First-principles data

gas-phase reaction SeH(vinyl) → SeH + vinyl by PBE0-D3(BJ) -> Se-C bond length to the leaving ligand in the reactant 1.889 Å, summed Wiberg-Mayer bond order to the departing ligand 1.07, relaxed force constant of the dissociating bond 295 N/m, Q_Bader(L), L = leaving ligand, reactant geometry -0.16 e, vertical bond dissociation energy, electronic energy only 343 kJ/mol